DFT results

Calculations on the band of the rock of CH3 bonded to N (mixed with the rock of CH3 bonded to C; the 3rd highest in wavenumber of 3 such; 2 modes per cell) at the reacting site after the step Hf(NEtMe)4 → Hf(NEtMe)3* + NEtMe* on clean β-Si3N4(0001) surface (1.5 nm² cell) with r2SCAN+rVV10 (remark: the product may have lower forms) yield a participation of the named motion in the band of 37 %.

With r2SCAN+rVV10, we obtain for the band of the rock of CH2 bonded to C and Ir (mixed with the skeletal bend at C bonded to three C and Ru; twist of CH2 bonded to C and Ir; one mode per cell) at the reacting site after the step Ru(EtCp)2 → C14H17Ru* + H* (Ru(EtCp)2 dissociates at a C-H bond of an ethyl's CH3) on clean (111) surface of iridium (1.0 nm² cell) (remark: the product may have lower forms) a participation of the named motion in the band of 35 %.

With r2SCAN+rVV10, we obtain for the band of the rock of CH3 bonded to Si (the higher in wavenumber of 2 such; 2 modes per cell) at the reacting site after the step O-H* + SiMe3(OEt) → O-SiMe2(OEt)* + CH4 on a-SiO2 with 4.1 surface OH sites per nm² (1.5 nm² cell) (remark: one small patch, and a learned potential made the glass; the product may have lower forms) a participation of the named motion in the band of 62 %.

With r2SCAN+rVV10, we obtain for the band of the wag of H bonded to two B (mixed with the bend of BH bonded to B and Si; wag of BH2 bonded to B; the higher in wavenumber of 2 such; one mode per cell) at the reacting site after the step Si-H* + B2H6 → Si-B2H5* + H2 on Si(100)-(2×1), with one H on each dimer atom (1.2 nm² cell) (remark: the product may have lower forms) a participation of the named motion in the band of 33 %.

With r2SCAN+rVV10, we obtain for the band of the bend of CH bonded to two C and Ru (mixed with the C-C stretch of CH bonded to two C and Ru; the 2nd highest in wavenumber of 5 such; 2 modes per cell) at the reacting site after the step O-H* + Ru(EtCp)2 → O-Ru(EtCp)* + EtCpH on hydroxylated α-Al2O3(0001) (15.3 bridging OH/nm²) (1.4 nm² cell) (remark: the product may have lower forms) a participation of the named motion in the band of 46 %.

Calculations on the band of the bend of OH bonded to Ga (one mode per cell) at the reacting site after the step O-H* + O-AlCl2* → (O)2AlCl* + HCl (earlier: AlCl3 monomer binds at O-H and loses Cl as HCl) on a-InGaZnO4 with 6.9 surface OH sites per nm² (1.2 nm² cell) with r2SCAN+rVV10 (remark: one small patch, and a learned potential made the glass; other bonds also changed, which the equation doesn't show; the product may have lower forms) yield a participation of the named motion in the band of 72 %.

Calculations on the band of the antisymmetric Hf-O stretch of O bonded to three Hf (mixed with the antisymmetric Hf-O stretch of O bonded to two Hf; skeletal bend at Hf bonded to seven O; one mode per cell) at the reacting site after the step HfCl3* → HfCl2* + Cl* (earlier: HfCl4 dissociates at its bond to Cl) on clean (-111) facet of m-HfO2 (1.3 nm² cell) with r2SCAN+rVV10 (remark: the product may have lower forms; less sure, as it couples to atoms that were held) yield a participation of the named motion in the band of 46 %.

Calculations on the band of the torsion of CH3 bonded to N (the lower in wavenumber of 2 such; 2 modes per cell) at the reacting site after the step Ta(NMe2)5 → Ta(NMe2)4* + NMe2* on clean (0001) surface of ruthenium (1.0 nm² cell) with r2SCAN+rVV10 (remark: the product may have lower forms) yield a participation of the named motion in the band of 42 %.

Calculations on the band of the torsion of CH3 bonded to C (one mode per cell) at the reacting site after the step Ru(dmbd)(CO)3 → Ru(dmbd)(CO)2* + CO* (dmbd = 2,3-dimethylbutadiene) on clean (110) surface of molybdenum (1.1 nm² cell) with r2SCAN+rVV10 (remark: the product may have lower forms) yield a participation of the named motion in the band of 28 %.

With r2SCAN+rVV10, we obtain for the band of the rock of NH2 bonded to Hf (2 modes per cell) at the reacting site after the step N-H* + N-Hf(NH2)3* → (N)2Hf(NH2)2* + NH3 (earlier: HfCl4 binds at N-H and loses Cl as HCl, then NH3 replaces the grafted group's Cl with NH2, releasing HCl (three times)) on AlN(10-10) with 1 ML NH2 atop surface Al and 1 ML H atop surface N (one per site) (0.9 nm² cell) (remark: the product may have lower forms; less sure, as it couples to atoms that were held) a participation of the named motion in the band of 32 %.

With r2SCAN+rVV10, we obtain for the band of the Mo-O stretch of O bonded to Mo and two Ti (mixed with the symmetric Mo-O stretch of O bonded to Mo and Ti; one mode per cell) at the reacting site after the step MoO2Cl* → MoO2* + Cl* (earlier: MoO2Cl2 dissociates at its bond to Cl) on bare anatase TiO2(101) (1.2 nm² cell) (remark: the product may have lower forms; less sure, as it couples to atoms that were held) a participation of the named motion in the band of 62 %.

With r2SCAN+rVV10, we obtain for the band of the bend of NH bonded to C and two W (mixed with the bend of CH bonded to two C and W; the higher in wavenumber of 2 such; 2 modes per cell) at the reacting site after the step aniline → NHPh* + H* (aniline dissociates at a bond to H) on clean (110) surface of tungsten (1.1 nm² cell) (remark: the product may have lower forms) a participation of the named motion in the band of 48 %.